Calculations on rhombohedral Co$_3$FeNbZr [R3m] with DFT-PBEsol yield a density of 9.005 g/cm³, a mean distance to the nearest neighbour of 2.498 Å, a lattice constant a of 4.806 Å, a lattice constant c of 11.53 Å, a mean distance from Co to its 6 nearest neighbours of 2.392 Å and a mean distance from Fe to its 6 nearest neighbours of 2.370 Å. With DFT (r2SCAN), we obtain for monoclinic H$_2$LaO$_4$Yb [Pm] a density of 6.690 g/cm³, a mean distance to the nearest neighbour of 1.624 Å, a lattice constant a of 4.328 Å, a lattice constant b of 3.713 Å, a lattice constant c of 6.153 Å and a β of the conventional cell of 108.4 °. With DFT-PBEsol, we obtain for Cu4ZnGe [P-1] a density of 8.711 g/cm³, a mean distance to the nearest neighbour of 2.559 Å and a mean distance from Ge to its 12 nearest neighbours of 2.614 Å. Calculations on monoclinic Cu$_5$Pd$_2$ [C2/m] with DFT (r2SCAN) yield a density of 10.02 g/cm³, a mean distance to the nearest neighbour of 2.582 Å, a lattice constant a of 8.253 Å, a lattice constant b of 3.665 Å, a lattice constant c of 5.875 Å and a β of the conventional cell of 98.27 °. With DFT (r2SCAN), we obtain for La<sub>2</sub>Y<sub>2</sub>SnGeO [Cmcm, No. 63] a density of 6.117 g/cm³, a mean distance to the nearest neighbour of 2.739 Å, a lattice constant a of 6.546 Å, a lattice constant b of 16.78 Å, a lattice constant c of 6.554 Å and a mean distance from Sn to its 9 nearest neighbours of 3.285 Å. With DFT (r2SCAN), we obtain for tetragonal CrFe$_4$Ir$_4$ [I4/mmm] (remark: doubtful: two programs disagree under PBEsol) a density of 14.43 g/cm³ and a mean distance to the nearest neighbour of 2.642 Å. Calculations on monoclinic Al$_2$As$_5$Ga$_2$In$_3$P$_2$ [Cm] with hybrid DFT (HSE06) yield a density of 4.734 g/cm³, a mean distance to the nearest neighbour of 2.455 Å, a lattice constant a of 17.91 Å, a lattice constant b of 4.101 Å, a lattice constant c of 10.04 Å and a β of the conventional cell of 112.1 °. With DFT (r2SCAN), we obtain for monoclinic InNi$_3$Pd$_3$Sn [Pm] a density of 10.48 g/cm³, a mean distance to the nearest neighbour of 2.648 Å, a lattice constant a of 5.490 Å, a lattice constant b of 4.393 Å, a lattice constant c of 5.513 Å and a β of the conventional cell of 119.7 °. With DFT (r2SCAN), we obtain for orthorhombic ordered LaZn$_2$In$_{0.5}$Ga$_{0.5}$ [Pmm2] a density of 7.021 g/cm³, a mean distance to the nearest neighbour of 2.766 Å, a mean distance from In to its 4 nearest neighbours of 2.834 Å and a mean distance from Ga to its 4 nearest neighbours of 2.700 Å. Calculations on SnSiO4 [Cc] with DFT (r2SCAN) yield a density of 3.578 g/cm³, a mean distance to the nearest neighbour of 1.670 Å, a lattice constant a of 9.659 Å, a lattice constant b of 5.031 Å, a lattice constant c of 8.879 Å and a β of the conventional cell of 114.9 °. With DFT (r2SCAN), we obtain for tetragonal Ge$_6$HfTi$_8$V [I$\bar{4}$2m] a density of 6.796 g/cm³, a mean distance to the nearest neighbour of 2.614 Å, a lattice constant a of 10.02 Å, a lattice constant c of 5.105 Å, a mean distance from V to its 6 nearest neighbours of 2.581 Å and a mean distance from Hf to its 6 nearest neighbours of 2.635 Å. With DFT (r2SCAN), we obtain for tetragonal As$_4$Pd$_2$Sr [I4/mmm] a density of 6.150 g/cm³, a mean distance to the nearest neighbour of 2.586 Å, a lattice constant a of 7.522 Å, a lattice constant c of 5.727 Å and a mean distance from As to its 4 nearest neighbours of 2.466 Å.